{"formula": "alpha-quartz SiO₂", "sg": "P3₂21", "case": "substitutional F impurity at the O site next to a substitutional F impurity at the O site, +1 charge state, S = 1/2, symmetry close to C1", "xc": "DD-PBE0 on HSE06 geometries", "remark": "this charge is never the stable one", "total spin-up minus spin-down population of the F atoms [electrons]": 0.11, "total spin-up minus spin-down population of the O atoms [electrons]": 0.25, "total spin-up minus spin-down population of the Si atoms [electrons]": 0.64}